Calculated properties

non-crystalline In–Ga–Zn oxide with [In]:[Ga]:[Zn] = 10:1:1, 6 Ga atoms, defect-free, melt-quenched sample 6
functional: r²SCAN
remark: not checked against measurements; a learned potential made the glass
standard deviation over atoms of the initial-state Ga 1s shift: 0.19 eV
lowest initial-state Ga 1s binding-energy shift (relative to their mean): -0.28 eV
highest initial-state Ga 1s binding-energy shift (relative to their mean): 0.29 eV